First-principles data

Compound; Symmetry; Case; Theory; E_strain [meV atom⁻¹]; σ (uniaxial, tension positive) [GPa]
Ta4Mo; R-3m; +1.5% uniaxial strain along [11-20]; SevenNet-l3i5 (machine-learned potential); 0.906; 1.079